Simulation summary

Calculations on Ti replacing Al at the Σ7 (321) symmetric tilt boundary about [-111] in CsCl-type NiAl (solute at the Al site with the most free volume, 1 atom per 0.92 nm²) with DFT-r2SCAN (remark: not checked against measurements) yield an energy of the segregated solute minus that of the solute on a substitutional site in bulk NiAl of -0.35 eV.